WC run on (001) B1 YN surface, 7.4 Å film finished: CBM depth below vacuum = 2.67 eV
PBE run on (110) half-Heusler PtMnSb surface, 4.4 Å film finished: ⟨d_NN⟩ = 2.568 Å, extent of the slab's atomic coordinates along the surface normal = 2.554 Å, shortest interatomic distance = 2.512 Å
PBE run on LiBC5 in Amm2, #38 finished: volume per atom = 9.3 Å3/atom
LDA run on In3P2As in P3m1, (11-20) surface, 8.3 Å film finished: ⟨d_NN⟩ = 2.521 Å, extent of the slab's atomic coordinates along the surface normal = 7.020 Å, shortest interatomic distance = 2.494 Å
PBEsol run on Ta2HfGe6 in C222, #21, neutral germanium vacancy (next to 5 Ge, 3 Hf and 2 Ta), 36-atom cell, from the pure elements finished: formation enthalpy = 2.08 eV
PBE run on Sc2Ge2Te5 in P-3m1, #164, neutral interstitial oxygen atom, 36-atom cell, from the pure elements (remark: doubtful: it includes the strain energy of another functional's geometry) finished: formation enthalpy = -0.41 eV
optB86b-vdW run on BiSbSTe2, neutral antisite antimony on the tellurium sublattice (next to 1 Bi and 2 Sb) in a sheet, 20-atom cell finished: work function φ = 5.38 eV
PBEsol run on Li3Au in Fm-3m, neutral Au-on-Li antisite (next to 8 Li), 32-atom cell finished: density of states N(E) averaged over approximately E_F ± 0.4 eV = 0.333 states/eV per atom
LDA (VWN) run on Ga4Fe2WMoGe4 in I-42m, #121 finished: net magnetization = 0.34 μB per atom
r2SCAN run on Al2PAs in P3m1, Ge substituting for Al (site 3 of 6), 1 in 24 (remark: doubtful: the moment doesn't fit the electron count, so bands are partly filled on this k-mesh) finished: net spin magnetisation per cell = 0.556 μ_B, maximum site-projected spin moment = 0.079 μ_B
MACE-MPA-0 (machine-learned potential) run on HfSiO4 in F-43m, #216, silicon-site gallium, 1 in 4 finished: ΔE_sub = 4.74 eV
LDA run on Mg2NiZnSn2 in R3m finished: density of states N(E) averaged over approximately E_F ± 0.2 eV = 0.375 states/eV per atom
r²SCAN+rVV10 run on (11-20) In3NPAs surface in P3m1, #156, 6.0 Å film finished: valence band maximum below the vacuum level = 5.22 eV
rSCAN run on B1 YSb finished: density of states N(E) averaged over approximately E_F ± 0.4 eV = 0.116 states/eV per atom
PBE run on Sb2Te3, neutral antisite antimony on the tellurium sublattice (3-fold site) in a sheet, 35-atom cell (remark: doubtful) finished: net spin magnetisation per cell = 0.436 μ_B, maximum site-projected spin moment = 0.015 μ_B
LDA run on (11-20) GaInAsP surface in P3m1, #156, 6.2 Å film finished: CBM depth below vacuum = 4.61 eV
PBE run on SrCo2As2 in I4/mmm, (101) surface, 7.5 Å film finished: density of states N(E) averaged over approximately E_F ± 0.2 eV = 0.539 states/eV per atom, maximum site-projected spin moment = 0.005 μ_B
MACE-MPA-0 (machine-learned potential) run on TiZrPb2O6 in P4mm, #99 finished: volume per atom = 14.7 Å3/atom
PBEsol run on (11-20) GaCo4Be2Ge surface in R-3m, #166, 7.7 Å film finished: ⟨d_NN⟩ = 2.312 Å, extent of the slab's atomic coordinates along the surface normal = 6.258 Å, shortest interatomic distance = 2.287 Å
LDA run on SnAgLi2 in Fm-3m, #225, neutral tin vacancy, 32-atom cell finished: density of states N(E) averaged over approximately E_F ± 0.4 eV = 0.339 states/eV per atom
PBE run on NiIrGeSi in Pmn21, #31 finished: ΔH_f = -0.49 eV per atom
AM05 run on B1 NaBr, bromine-site selenium, 1 in 16 finished: calculated widest band gap in the vicinity of the Fermi level = 3.331 eV, calculated energy of the lowest unoccupied state relative to the highest occupied state = 0.000 eV; vs experiment: undoped NaBr (Fm-3m): band gap 7.4 eV
GLLB-SC run on SnGeO4 in Cmmm, #65 finished: calculated widest band gap in the vicinity of the Fermi level = 2.929 eV, calculated energy of the lowest unoccupied state relative to the highest occupied state = 2.929 eV
PBE+D3(BJ) run on MoReS4 in Pmma, sheet, 1 layer finished: density of states N(E) averaged over approximately E_F ± 0.2 eV = 0.506 states/eV per atom
PBE run on zinc-blende InP in F-43m, #216, neutral phosphorus vacancy, 32-atom cell finished: average displacement of first-nearest-neighbor atoms away from the defect site = -0.211 Å, displacement d_max of the most displaced host atom = 0.211 Å
PET-OMAD-S (machine-learned potential) run on GaAlAsSb in Cm, Cd substituting for Ga (next to 2 As and 2 Sb), 1 in 8 finished: ΔE_sub = 0.61 eV
PBEsol run on PdSeS in P21/c, (001) surface, 11.3 Å film finished: ⟨d_NN⟩ = 2.269 Å, extent of the slab's atomic coordinates along the surface normal = 9.360 Å, shortest interatomic distance = 2.059 Å
PBE run on (110) thortveitite-type Cd2As2O7 surface, 5.6 Å film finished: ⟨d_NN⟩ = 1.816 Å, extent of the slab's atomic coordinates along the surface normal = 4.491 Å, shortest interatomic distance = 1.708 Å
PBE run on elpasolite ScKCs2Cl6 in Fm-3m, #225, neutral antisite potassium on the cesium sublattice, 30-atom cell finished: average displacement of first-nearest-neighbor atoms away from the defect site = -0.026 Å, displacement d_max of the most displaced host atom = 0.043 Å
PBE run on YInSc2Ga2N6 in C2 finished: calculated bandgap energy = 1.70 eV
PBEsol run on InGaSTe in Pmn21, (100) surface, 4.1 Å film finished: surface energy γ = 0.18 J m-2
r2SCAN run on ScCoSi in Pnma, (010) surface, 7.9 Å film (remark: doubtful: it includes the strain energy of another functional's geometry) finished: surface energy γ = 2.28 J m-2